MoW$_{2}$S$_{5}$Te (Cm), neutral S vacancy (site 2 of 5), 27-site supercell | PBE0@PBE | calculated widest gap near the Fermi level 1.561 eV | calculated gap between filled and empty levels 1.561 eV